Calculated properties

* MnFe$_5$ (F-43m), at 5 GPa: HISS (remark: doubtful: the run may have ended in a false, metastable or unconverged electronic or spin state) DOS near E$_F$ (about ±0.2 eV) 0.687 states/eV per atom, spin polarisation near the Fermi level -71.88 %
* HfTeS$_4$ (C2/m): HSE06+D3(BJ) theoretical VBM–CBM gap 1.31 eV
* FrAg$_3$S$_2$ (P-3m1): r2SCAN+SOC theoretical VBM–CBM gap 2.35 eV
* La$_2$GaGe$_3$ (C2): r2SCAN+SOC theoretical VBM–CBM gap 0.00 eV
* Ru$_2$W$_2$CN (I-4m2): HSE06 DOS near E$_F$ (about ±0.2 eV) 0.694 states/eV per atom
* Rb$_6$Au$_2$IBr$_3$ (C2): r²SCAN ε(0) 5.3
* Pt$_2$B (P6$_3$/mmc): HISS (remark: doubtful: it includes the strain energy of another functional's geometry) relative total energy (Pnnm phase taken as zero) 115.8 meV/atom
* WCo2 (Fd-3m): PBEsol DOS near E$_F$ (about ±0.2 eV) 1.603 states/eV per atom, spin polarisation near the Fermi level -10.59 %, largest local spin magnetic moment μ$_{spin}$ 0.217 Bohr magnetons